Simulation summary

* amorphous InGaZnO4 (cooled at 3 K/ps), Zn atom (neighbours O at 1.91, 2.06 and 2.18 Å; H at 1.66 Å; nearest metal Zn at 2.74 Å; 1.61 Å from the defect) at an O vacancy holding one H (charge +1; as H on metal; the missing O was bonded to 2 Ga and 2 Zn; nearest metals Zn at 1.6 Å, Zn at 2.2 Å, Ga at 2.3 Å, Ga at 2.6 Å and Ga at 3.5 Å): HSE06 on r2SCAN geometries (remark: such values missed their lab check; a learned potential made the glass) ⁶⁷Zn quadrupolar coupling constant C_Q -30.1 MHz, asymmetry η_Q of the quadrupole coupling tensor 0.66